Calculated properties

Ni$_{2}$PtF$_{8}$ (No. 12) was studied in r2SCAN+U and HSE06, where its maximum polar-mode LO frequency ω$_{LO}$ equals 654 1/cm.
LiBaBi (No. 194) was studied in r2SCAN+rVV10, where its rms displacement of Li along c at 298 K equals 0.209 Å, its rms vibrational amplitude of lithium in a direction perpendicular to c at 298 K equals 0.130 Å, its rms displacement of Ba along c at 298 K equals 0.111 Å, its rms vibrational amplitude of barium in a direction perpendicular to c at 298 K equals 0.119 Å, its rms displacement of Bi along c at 298 K equals 0.132 Å and its rms vibrational amplitude of bismuth in a direction perpendicular to c at 298 K equals 0.099 Å.
Within r2SCAN+rVV10, hexagonal barium zirconium selenide (remark: has imaginary modes; without LO-TO splitting) is found to have a highest Γ-point phonon frequency of 305 1/cm.
D022 VNi$_{3}$ (No. 139) (at 300 K) was studied in DFT (r2SCAN), where its size of cubic forces relative to harmonic forces in per cent for classical thermal motion equals 14, its percentage contribution of four-phonon processes to the scattering of heat-carrying phonons equals 14 and its wave-like tunneling share of κ$_{L}$ in percent equals 1.
Pb2NbO2(SeO3)2Cl (P21) was studied in DFT (r2SCAN) (remark: signs depend on the cell's orientation), where its piezoelectric charge constant (d$_{34}$) equals 0.8 pC/N and its piezoelectric charge constant (d$_{36}$) equals 2.2 pC/N.
LaIr2O6 (P-31m) was studied in DFT (r2SCAN), where its mean phonon frequency ⟨ω⟩ for La atoms equals 107 1/cm, its mean phonon frequency ⟨ω⟩ for Ir atoms equals 188 1/cm and its mean phonon frequency ⟨ω⟩ for O atoms equals 433 1/cm.
Within DFT (r2SCAN), Hf$_{6}$Al$_{2}$N (No. 225) is found to have a ρ(300 K) of 230.0 uOhm cm.
Within r2SCAN+U, MgFeSiO4 (Pnma) (at 300 K) is found to have a median heat-carrier MFP of 21 nm, a median speed of heat-carrying phonons of 4.0 km/s and a median heat-carrier lifetime of 5.4 ps.
zinc-blende indium phosphide was studied in HSE06 with spin–orbit coupling, where its thermopower of the undoped material at 900 K assuming DOS-proportional scattering equals -759 μV K⁻¹.
SrB2Se6 (Cmc21) was studied in r2SCAN+rVV10 and r2SCAN (remark: signs depend on the cell's orientation), where its piezoelectric charge constant (d$_{15}$) equals 11.0 pC/N, its piezoelectric charge constant (d$_{24}$) equals -1.7 pC/N, its piezoelectric charge constant (d$_{31}$) equals -4.7 pC/N, its piezoelectric charge constant (d$_{32}$) equals -2.9 pC/N and its piezoelectric charge constant (d$_{33}$) equals 10.0 pC/N.
Conduction-band electrons in Sr$_{2}$InGaS$_{5}$ (No. 36) was studied in r2SCAN with spin–orbit coupling, where its largest ratio of power factor to scattering time at room temperature with a thermopower of at least 100 μV/K in magnitude equals 5.4 ×10¹⁰ W/(m K² s).
Within r2SCAN+U, Mg$_{5}$Ni$_{3}$O$_{8}$ (No. 166) (at 300 K) is found to have a lattice component of thermal conductivity (κ$_{l}$) of 23 W/m·K, an isotopically pure κ$_{ph}$ of 24 W/m·K, a polycrystalline lattice thermal conductivity (100 nm grain size) of 13 W/m·K, a lattice thermal diffusivity (D$_{lat}$) of 6.8 mm²/s, an isochoric heat capacity per unit volume of 3.42 MJ/(m³ K) and a C$_{v}$-weighted anharmonic phonon linewidth as % of frequency of 0.99.